First-principles data

We ran r2SCAN on BaSr2Mg [P4/mmm] (using the BaSr2Zn cell parameters) and found that its (ρλ)_ab is 22.24 10⁻¹⁶ Ω m² and its bulk resistivity × MFP, c direction is 20.69 10⁻¹⁶ Ω m². When NbRhSi [F-43m] is calculated with LDA, the calculated minimum vertical band gap is 0.729 eV. We ran r2SCAN on Cd3In2GaP3Se3 [Cm] (biaxial ε_∥ = +1.6%, (010) plane) and found that its total energy per atom referenced to zero strain is 4.804 meV per atom and its ⟨σ_∥⟩ (tension positive) is 1.827 GPa. When K2Rb2SeTe [R3m] is calculated with r2SCAN, the static dielectric constant ε_0 is 6. When Ca3Sn2PbS6 [C2/m] is calculated with SCAN, the calculated minimum vertical band gap is 0.148 eV. When Ca6InGaO2 [Fm-3m] (at 4 gigapascals) is calculated with N12, the volume is 20 Å³ per atom. We ran HSE06 on AgPt2Si [C2/m] and found that its calculated band gap E_g is 0.0 eV. We ran HSE06 on TiNbC2 [P-6m2] and found that its bulk modulus K is 239 GPa. When CsKMg2P2 [P4mm] is calculated with vdW-DF2, the formation energy per atom is -0.8 eV per atom. We ran LDA on Cd3Zn3SeTe5 [P3m1] (remark: doubtful: the gap is so narrow that the bands may be inverted) and found that its hole effective mass (harmonic mean over directions) is 0.132 mₑ. We ran r2SCAN on Mg2PtCu [P4/mmm] and found that its formation energy per atom is -0.5 eV per atom. When NbCoGa2 [P4/mmm] (using the VCoGa2 cell parameters) is calculated with OFR2, the density of states N(E) averaged over approximately E_F ± 0.2 eV is 0.445 states/eV per atom, the average Fermi velocity is 4.450 10⁵ m/s, the spin polarisation near the Fermi level is 25.95 % and the maximum spin magnetic moment on a single atom is 0.411 μB. We ran HISS on Sc5Co4Ni [P4/mmm] (+2.4% [100] uniaxial strain, lateral dimensions fixed) and found that its calculated band gap E_g is 0.0 eV. When Ac4N2Te3 [C2/m] is calculated with PBEsol, the Voigt–Reuss–Hill shear modulus is 22.79 GPa, the modulus of elasticity (Hill average) is 58.11 GPa, the Poisson's ratio (Hill) is 0.275, the longitudinal sound speed in the polycrystalline material is 3.041 km/s and the isotropic aggregate V_S is 1.694 km/s. We ran HSE12s on HfRhSi2 [Pmn21] and found that its density of states N(E) averaged over approximately E_F ± 0.2 eV is 0.298 states/eV per atom. We ran PBEsol on Ba2SrMn2O8 [R-3m] and found that its formation energy per atom is -2.4 eV per atom.